{"compound": "AlB4Hf", "space_group": "P6/mmm, no. 191", "method": "DFT-r2SCAN", "nearest-neighbour B–B distance [Å]": 1.76, "minimum aluminum–boron bond distance d_min [Å]": 2.39, "minimum hafnium–boron bond distance d_min [Å]": 2.54}
{"compound": "ordered Hf0.3Zr0.7", "space_group": "Immm, no. 71", "method": "DFT-r2SCAN", "minimum hafnium–zirconium bond distance d_min [Å]": 2.84, "nearest-neighbour Zr–Zr distance [Å]": 3.08}
{"compound": "SrHf4(PO4)6", "space_group": "R-3", "method": "DFT-r2SCAN", "minimum phosphorus–oxygen bond distance d_min [Å]": 1.52, "minimum hafnium–oxygen bond distance d_min [Å]": 2.01, "minimum strontium–oxygen bond distance d_min [Å]": 2.60}
{"compound": "Y3Au2Zn9", "space_group": "Immm", "method": "DFT-r2SCAN", "nearest-neighbour Zn–Zn distance [Å]": 2.45, "minimum gold–zinc bond distance d_min [Å]": 2.62, "minimum yttrium–zinc bond distance d_min [Å]": 3.03}
{"compound": "Cl8Na3Tl3V", "space_group": "R-3m, no. 166", "method": "r2SCAN+U+rVV10", "minimum vanadium–chlorine bond distance d_min [Å]": 2.54, "minimum sodium–chlorine bond distance d_min [Å]": 2.76, "minimum thallium–chlorine bond distance d_min [Å]": 3.15}
{"compound": "Ag5Ga4In2", "space_group": "C2/m, no. 12", "method": "DFT-r2SCAN", "nearest-neighbour Ga–Ga distance [Å]": 2.56, "minimum silver–gallium bond distance d_min [Å]": 2.67, "minimum indium–gallium bond distance d_min [Å]": 2.78}
{"compound": "Cr6Si6Y", "space_group": "Amm2, no. 38", "method": "DFT-r2SCAN", "nearest-neighbour Si–Si distance [Å]": 2.39, "nearest-neighbour Cr–Cr distance [Å]": 2.46, "minimum chromium–silicon bond distance d_min [Å]": 2.47, "minimum yttrium–silicon bond distance d_min [Å]": 2.84}
{"compound": "LaPd2Si2", "space_group": "P4/nmm, no. 129", "method": "DFT-r2SCAN", "minimum palladium–silicon bond distance d_min [Å]": 2.46, "minimum lanthanum–silicon bond distance d_min [Å]": 3.25}
{"compound": "Cs3GdO8P2", "space_group": "P21, no. 4", "method": "DFT-r2SCAN", "minimum phosphorus–oxygen bond distance d_min [Å]": 1.52, "minimum gadolinium–oxygen bond distance d_min [Å]": 2.23, "minimum cesium–oxygen bond distance d_min [Å]": 2.96}
{"compound": "N3NaUZn", "space_group": "P21/m, no. 11", "method": "DFT-r2SCAN", "minimum zinc–nitrogen bond distance d_min [Å]": 1.95, "minimum uranium–nitrogen bond distance d_min [Å]": 2.10, "minimum sodium–nitrogen bond distance d_min [Å]": 2.44}
{"compound": "B2Nb2V", "space_group": "P4/mbm, no. 127", "method": "DFT-r2SCAN", "nearest-neighbour B–B distance [Å]": 1.84, "minimum niobium–boron bond distance d_min [Å]": 2.42, "minimum vanadium–boron bond distance d_min [Å]": 2.44}
{"compound": "NaCuF4", "space_group": "P21/c", "method": "DFT-r2SCAN", "minimum copper–fluorine bond distance d_min [Å]": 1.75, "minimum sodium–fluorine bond distance d_min [Å]": 2.22}
{"compound": "Al8Fe4Yb", "space_group": "I4/mmm, no. 139", "method": "DFT-r2SCAN", "nearest-neighbour Fe–Fe distance [Å]": 2.50, "minimum iron–aluminum bond distance d_min [Å]": 2.52, "minimum ytterbium–aluminum bond distance d_min [Å]": 2.95}
{"compound": "Bi2NiO8Rh", "space_group": "P2/m, no. 10", "method": "r2SCAN+U", "minimum rhodium–oxygen bond distance d_min [Å]": 1.94, "minimum nickel–oxygen bond distance d_min [Å]": 1.98, "minimum bismuth–oxygen bond distance d_min [Å]": 2.08}
{"compound": "Nb2V3Fe", "space_group": "P63/mmc", "method": "DFT-r2SCAN", "nearest-neighbour V–V distance [Å]": 2.48, "minimum vanadium–iron bond distance d_min [Å]": 2.49, "minimum niobium–vanadium bond distance d_min [Å]": 2.87}
{"compound": "Mg4N8Nb3Sc", "space_group": "R-3m, no. 166", "method": "DFT-r2SCAN", "minimum niobium–nitrogen bond distance d_min [Å]": 2.14, "minimum magnesium–nitrogen bond distance d_min [Å]": 2.19, "minimum scandium–nitrogen bond distance d_min [Å]": 2.19}